| Formula | Method | Energy difference ΔE with respect to the wurtzite phase [meV atom⁻¹] |
|---|---|---|
| rock-salt AlN | MACE-MPA-0 (machine-learned potential) | 173.4 |